| Compound | Case | Method | Remark | Unit-cell dimension a [Å] |
|---|---|---|---|---|
| rock salt Al0.83Sc0.17N with O on 12.5% of the anion sites and compensating vacancies on 4.17% of the cation sites | stress-free, one quasi-random Al38Sc8N42O6 cell | LDA | not checked against measurements | 4.092 |